Calculated properties

## YPt2Sn [#194], (10-10) surface, outermost layer a half layer of Sn, subsurface YPt2
r2SCAN results
tensile surface stress averaged over directions: 1.4 N/m

## Sr5In2P6 [#55], (010) surface, outermost layer a half layer of Sr, subsurface Sr and P
r2SCAN+rVV10 results
outer atoms move out from slab middle (Sr): -0.32 Å

## In2Ta3Cl9 [#12], Ta monovacancy, on the 8j site with fractional coordinates 0.13, 0.4, 0.14
HSE06 results
remark: further charges may be stable
transition level above valence band (0/-1): 0.42 eV
transition level below conduction band (0/-1): 1.25 eV
transition level above valence band (-1/-2): 0.77 eV
transition level below conduction band (-1/-2): 0.90 eV
transition level above valence band (-2/-3): 1.61 eV
transition level below conduction band (-2/-3): 0.06 eV

## Bi2Te2.667Se0.333 [#166], random solid solution
HSE06 results
gaps to the conduction edge at other points (zone-boundary point k = (0, 0, 1.5)): 1.09 eV
gaps to the conduction edge at other points (zone-boundary point k = (0.5, 0, 0.5)): 1.17 eV

## BaMg3TiN4 [#8], Mg monovacancy, Wyckoff position 2a (0.37, 0, 0.19)
r2SCAN with HSE06 band edges results
remark: further charges may be stable
unpaired electrons (charge +4): 0.00
unpaired electrons (charge -1): 1
unpaired electrons (charge -2): 0.00

## MgGa2GeN4 [#121], O substituting for N, at the allowed chemical potentials that minimize its formation energy
r2SCAN with HSE06 band edges results
formation energy with Fermi level at valence band top (charge +1): -0.42 eV
formation energy with Fermi level at valence band top (charge 0): 2.98 eV
formation energy with Fermi level at valence band top (charge -1): 7.18 eV

## SrZnO2 (strontium zinc oxide) [#62], (101) surface, outermost layer Zn, subsurface Sr and O
r2SCAN results
filled surface states above valence top: 0.12 eV
empty surface states below conduction bottom: 0.15 eV
tensile surface stress averaged over directions: 0.0 N/m

## Na2MgSi5O12 pyroxene, Na on the Mg site
r2SCAN with HSE06 band edges results
remark: further charges may be stable
zero phonon line (electron capture at charge 0): 5.65 eV
relaxation energy (electron capture at charge 0): 0.90 eV
mean phonon energy (electron capture at charge 0): 83 meV
lower bound on the Huang Rhys factor (electron capture at charge 0): 10.8
classical barrier to nonradiative capture (electron capture at charge 0): 6.32 eV
emission peak if radiative (electron capture at charge 0): 4.76 eV

## ordered ZnSe0.8S0.2 [#160], Se on the S site, at the allowed chemical potentials that minimize its formation energy
r2SCAN with HSE06 band edges results
remark: Its formation energy is below zero at every Fermi level, so either the crystal takes up this defect in bulk, or a competing phase that would limit it isn't listed
formation energy with Fermi level in mid gap: -0.14 eV

## Ba3Au2In4 [C2/m], (20-1) surface, ending in Au over Ba
r2SCAN results
work function: 2.6 eV

## Y10NiAl3 [#194], (10-11) surface, outermost layer Y, subsurface Y and 2 Al
r2SCAN results
work function: 3.0 eV

## Hf2N2S [#71], N on the S site
r2SCAN with HSE06 band edges results
zero phonon line (electron capture at charge 0): 2.84 eV
relaxation energy (electron capture at charge 0): 0.71 eV
mean phonon energy (electron capture at charge 0): 37 meV
lower bound on the Huang Rhys factor (electron capture at charge 0): 19.1
classical barrier to nonradiative capture (electron capture at charge 0): 1.60 eV
emission peak if radiative (electron capture at charge 0): 2.13 eV

## Ca2PO3N [#62], single N ↔ O site swap, charge: 0
r2SCAN results
energy to exchange two nearby atoms: 0.20 eV

## SrAu2Si2 [#139], (101) surface, outermost layer a half layer of Sr, subsurface Au
r2SCAN results
tensile surface stress averaged over directions: 1.6 N/m

## Cs2LiScCl6 [#166], Zr substituting for Sc, Wyckoff site 3b, x = 0, y = 0, z = 0.5
r2SCAN+rVV10 with HSE06 band edges results
remark: further charges may be stable
transition level above valence band (+1/0): 4.02 eV
transition level below conduction band (+1/0): 1.39 eV

## polar orthorhombic hafnia, P_i migration, charge state -1
r2SCAN results
remark: this method missed its lab check
migration barrier (along [1 0 0]): 0.67 eV